{"formula": "ZnO", "case": "O vacancy paired with an Ag dopant on a Zn site, charge +2, spin 1/2, about Cs symmetry, nucleus: Zn with 4 O at 1.95 to 2.00 Å, 3.07 Å from the atom with the most spin, mean of 2 alike", "xc": "r²SCAN on HSE06 geometries", "quadrupole coupling constant of ⁶⁷Zn [MHz]": -9.45, "Voronoi atomic spin population ρ [electrons]": 0.008}
{"formula": "InGaZnO4", "sg": "P2/m", "case": "Zn on the Ga site paired with a Li dopant on a Zn site, Ga and Zn ordered in rows, charge +1, spin 3/2, about C1 symmetry, nucleus: Zn with 4 O at 1.94 to 1.98 Å, 6.26 Å from the atom with the most spin", "xc": "r²SCAN on HSE06 geometries", "quadrupole coupling constant of ⁶⁷Zn [MHz]": -7.09, "Voronoi atomic spin population ρ [electrons]": 0.037}